Computed values

Q: What does HISS + transition-state theory with r²SCAN prefactors give for interstitial H in amorphous InGaZnO4 of low density (5.53 g/cm³) (168-atom sample no. 5) (remark: a learned potential made the glass; the activation energy is too high, to judge by measurements)?
A: The log10 of the defect's diffusivity in cm²/s (at 100 °C, Fermi level at the conduction band minimum, with trapping at charge -1) is -24.0, the log10 of the defect's diffusivity in cm²/s (at 200 °C, Fermi level at the conduction band minimum, with trapping at charge -1) is -19.1, the log10 of the defect's diffusivity in cm²/s (at 300 °C, Fermi level at the conduction band minimum, with trapping at charge -1) is -15.9 and the log10 of the defect's diffusivity in cm²/s (at 400 °C, Fermi level at the conduction band minimum, with trapping at charge -1) is -13.7.